Simulation summary

Sc$_{6}$Co$_{4}$NiPd in I4/mmm was studied in rVV10 (remark: doubtful: it includes the strain energy of another functional's geometry), where its mixing energy relative to Sc$_{3}$Co$_{2}$Pd and Sc$_{3}$Co$_{2}$Ni in the P4/mmm structure equals 6.726 meV per atom.